First-principles data

With harmonic transition-state theory on r2SCAN+rVV10//rev-vdW-DF2, we obtain for CCHCHCCC(ads) → CCHCHCC(ads) + C(ads) on Ru(10-11) (remark: the same calculation in rev-vdW-DF2 missed its lab check on barriers) a log10 of the forward rate constant in s⁻¹ (200 °C) of 1.0, a log10 of the forward rate constant in s⁻¹ (300 °C) of 3.1, a log10 of the forward rate constant in s⁻¹ (400 °C) of 4.6 and a log10 of the backward rate constant in s⁻¹ (300 °C, per site at unit coverages) of -0.4.